DFT-PBEsol run on Rb2SbCl6 in Fm-3m, cubic finished: a-axis lattice constant = 10.11 Å; vs experiment: a = 10.18 Å (K2PtCl6 type)
DFT-r2SCAN run on NbP in I41md, Zr substituting for Nb, 1 in 18 finished: a-axis lattice constant = 3.346 Å, cell parameter along the c axis = 11.52 Å, mean distance between the dopant and its 6 nearest neighbours = 2.598 Å, change in average atomic volume = 0.949 %
DFT-PBEsol run on PdSeS in Pca21, orthorhombic finished: a-axis lattice constant = 5.637 Å, length of lattice vector b = 7.309 Å, cell parameter along the c axis = 5.722 Å, crystallographic density D_x = 6.127 g/cm^3, ⟨d_NN⟩ = 2.280 Å, shortest interatomic distance = 2.253 Å
DFT-PBE run on InGaAl2Sb4 in P-4m2, tetragonal finished: a-axis lattice constant = 4.471 Å, cell parameter along the c axis = 12.63 Å
DFT-r2SCAN run on CsNC in Amm2, orthorhombic finished: a-axis lattice constant = 4.042 Å, length of lattice vector b = 5.804 Å, cell parameter along the c axis = 6.547 Å, crystallographic density D_x = 3.437 g/cm^3, ⟨d_NN⟩ = 1.869 Å, shortest interatomic distance = 1.170 Å; vs experiment: CsNC (cubic, Pm-3m): density = 3.34 g/cm³ (298 K)
DFT-PBEsol run on FeCo2NiB2 in Cm, Ru substituting for Fe, 1 in 6 finished: a-axis lattice constant = 6.957 Å, length of lattice vector b = 4.202 Å, cell parameter along the c axis = 4.953 Å, mean distance between the dopant and its 15 nearest neighbours = 2.485 Å, change in average atomic volume = 1.264 %
DFT-r2SCAN run on SrHg in Pm-3m, cubic finished: a-axis lattice constant = 3.966 Å; vs experiment: a = 3.93 Å (CsCl type)
DFT-r2SCAN run on rocksalt scandium mononitride in Fm-3m, cubic finished: a-axis lattice constant = 4.510 Å; vs experiment: a = 4.505 Å (NaCl type)